Computed values

With HSE06 hybrid DFT, we obtain for the Ca3SnSe4(110) surface (space group P4/mmm) (11.8 Å film) a theoretical smallest direct gap of 1.996 eV.
Calculations on a (110) surface slab of Cs2TlMnCl6 (about 8 Å thick (on the ordered crystal's own axes), with F for the outermost Cl) with DFT-LDA yield a largest spin moment on one atom of 3.616 μB.
With HSE06 hybrid DFT, we obtain for a F_O center (next to 2 Ti) in ordered PbZr0.5Ti0.5O3 (space group Pmm2) (8.33% F) a theoretical widest gap near the Fermi level of 1.710 eV, a theoretical gap between filled and empty levels of 1.353 eV, a net spin moment of the cell of 1 μB and a largest spin moment on one atom of 0.862 μB.
With r2SCAN+D3(BJ), we obtain for a 2D sheet of ZrSnS4 (space group Cm) (1 layer) a cleavage energy of 0.30 J/m2.